First-principles data

Ti3Nb2N5 in C2/m, C substituting for N (site 3 of 3), 1 in 15
functional: PBEsol
substitution energy: 1.5 eV

MgHgGeSe4 in C2
functional: HSE06+D3(BJ)
theoretical VBM–CBM gap: 1.6 eV